[HSE06] Ir1 Ta1 Zn1 [Imm2], at the lattice parameters of TaIrAu (remark: without LO-TO splitting): top optical phonon = 201 cm-1
[optB88-vdW] C2 Si2 Ti3 V1 [Pm] (remark: doubtful: the average over energy may be far from the value at the Fermi level itself, and can even change the other way): density of states within about 0.2 eV of the Fermi level = 0.597 states/eV per atom
[LDA] vacancy-ordered double perovskite Rb₂SeBr₆: theoretical band gap = 0.93 eV
[PBEsol] Tl3In2Cl2Br3 [Cm], +2.4% biaxial strain in the (001) plane: energy relative to the unstrained cell = 2.647 meV/atom, mean in-plane stress, positive in tension = 0.528 GPa
[r2SCAN] Ga1 Hf2 Sb3 [P4̄m2], at a pressure of 1.5 GPa (remark: without LO-TO splitting): top optical phonon = 200 cm-1
[r2SCAN] Bi5 Ga5 In1 P1 [Pmm2] (remark: metallic, and in good metals electrons carry most of the heat; the lattice part leaves out scattering by electrons, so may be too high): lowest optical phonon at the zone centre (negative if imaginary) = 22.96 cm⁻¹, mean lattice thermal conductivity at 300 K = 3.780 W/(m K), mean lattice thermal conductivity at 300 K with a single isotope of each element = 3.794 W/(m K)
[r2SCAN] Ga3P2Sb [Imm2]: volume = 22.8 Å³/atom
[r2SCAN] As2 Ba1 Ti1 [P6₃/mmc]: lowest optical phonon at the zone centre (negative if imaginary) = 65.48 cm⁻¹
[vdW-DF-C09] BaIr2Ru [R3m]: density of states within about 0.2 eV of the Fermi level = 1.222 states/eV per atom, mean Fermi velocity = 2.653 10⁵ m/s
[r2SCAN] In2Al4N3As3 [P3m1]: density of states within about 0.4 eV of the Fermi level = 0.062 states/eV per atom
[r2SCAN] Ga1 Pt2 Sb1 Zr2 [I4̄2d]: lowest optical phonon at the zone centre (negative if imaginary) = 98.73 cm⁻¹
[HSE06+D3] Bi2 Cl2 S1 Te1 [P3m1]: volume = 31.2 Å³/atom